DFT results

compound; space group; case; functional; result
Zr₅Si₄; P6₃/mcm, hexagonal; neutral V_Si (8-fold site), 36-atom cell; BEEF-vdW; density of states within about 0.4 eV of the Fermi level 0.565 states/eV per atom
Mg2Cd2STe3; Cm; (010) surface, 8.9 Å film; HISS; calculated band gap 3.11 eV
GaLa₂Si₃; Fmmm, orthorhombic; K_La (next to 4 Ga and 8 Si), 25% K; HSE06; density of states within about 0.4 eV of the Fermi level 0.394 states/eV per atom
Pd₃IrNb₄Si₄; Pm, monoclinic; Zr_Nb (site 3 of 4), 1 in 8; r2SCAN; density of states within about 0.4 eV of the Fermi level 0.494 states/eV per atom